{"formula": "monoclinic gallium oxide", "case": "hydrogen–vacancy defect pair (H_i–Vac_Ga), at the Ga site with 4 O neighbors (average distance 1.84 Å), spin moment 2 μB in the 0 charge state and 1 μB in the -1 charge state, with the 0 charge state in a metastable structure", "xc": "HISS", "remark": "one charge is never the lowest (negative U); the spin is unsure; from an extrapolated curve; such barriers missed their lab check, and real ones can be far lower", "classical capture barrier from the configuration-coordinate curves (electron capture at charge 0) [eV]": 0.66}